Computed values

compound, space group, theory, binding energy of the lowest direct exciton [eV], refractive index at 589 nm with excitons
KLi3Ta4O12, Im-3, HSE06+BSE, 0.437, 2.417